DFT results

compound; space group; theory; result
Ti5Co4Cu; P4/mmm; r2SCAN; "elastic stiffness constant C11 247 GPa; elastic stiffness constant C12 101 GPa; elastic stiffness constant C13 115 GPa; elastic stiffness constant C33 237 GPa; elastic stiffness constant C44 88.0 GPa; elastic stiffness constant C66 89.9 GPa"
P-Ti3AlC; -; r2SCAN; "elastic stiffness constant C11 340 GPa; elastic stiffness constant C12 73.9 GPa; elastic stiffness constant C44 95.5 GPa"
Zr2Ni3PdIn2; P-4m2, No. 115; r2SCAN; "elastic stiffness constant C11 229 GPa; elastic stiffness constant C12 98.6 GPa; elastic stiffness constant C13 132 GPa; elastic stiffness constant C33 195 GPa; elastic stiffness constant C44 65.3 GPa; elastic stiffness constant C66 36.3 GPa"
Rb3AuSn4; Pmmn, No. 59; r2SCAN; "elastic stiffness constant C11 23.3 GPa; elastic stiffness constant C12 9.3 GPa; elastic stiffness constant C13 7.8 GPa; elastic stiffness constant C22 20.4 GPa; elastic stiffness constant C23 7.9 GPa; elastic stiffness constant C33 62.7 GPa"
Mg7Ag; Fm-3m; r2SCAN; "elastic stiffness constant C11 44.5 GPa; elastic stiffness constant C12 43.1 GPa; elastic stiffness constant C44 29.3 GPa"
Ba2ZnInN; P21/m; r2SCAN+rVV10; elastic stiffness constant C46 -3.1 GPa
HfOsSi; P-62m; r2SCAN; "elastic stiffness constant C11 420 GPa; elastic stiffness constant C12 139 GPa; elastic stiffness constant C13 173 GPa; elastic stiffness constant C33 323 GPa; elastic stiffness constant C44 143 GPa"
IrPt3B2; C2/m, No. 12; r2SCAN; "elastic stiffness constant C44 47.3 GPa; elastic stiffness constant C55 55.1 GPa; elastic stiffness constant C66 151 GPa; elastic stiffness constant C15 -38.1 GPa; elastic stiffness constant C25 -31.8 GPa; elastic stiffness constant C35 62.0 GPa"
SrHfO3; R-3; r2SCAN; "elastic stiffness constant C11 244 GPa; elastic stiffness constant C12 125 GPa; elastic stiffness constant C13 73.0 GPa; elastic stiffness constant C33 164 GPa; elastic stiffness constant C44 50.2 GPa; elastic stiffness constant C14 7.8 GPa"
La3RhIr; C2/m, No. 12; r2SCAN; "elastic stiffness constant C11 69.2 GPa; elastic stiffness constant C12 44.7 GPa; elastic stiffness constant C13 40.5 GPa; elastic stiffness constant C22 92.3 GPa; elastic stiffness constant C23 52.6 GPa; elastic stiffness constant C33 76.6 GPa"
Ni2MnSe4; C2/m, No. 12; r2SCAN; "elastic stiffness constant C11 86.7 GPa; elastic stiffness constant C12 44.7 GPa; elastic stiffness constant C13 40.0 GPa; elastic stiffness constant C22 130 GPa; elastic stiffness constant C23 48.4 GPa; elastic stiffness constant C33 124 GPa"
NdFe4Al8; I4/mmm, No. 139; r2SCAN; "elastic stiffness constant C11 261 GPa; elastic stiffness constant C12 24.1 GPa; elastic stiffness constant C13 40.4 GPa; elastic stiffness constant C33 252 GPa; elastic stiffness constant C44 67.4 GPa; elastic stiffness constant C66 73.8 GPa"